Calculated properties

TaSi₂PN₆ [P1̄] by DFT-HSE06 => calculated direct gap Eg^dir 2.75 eV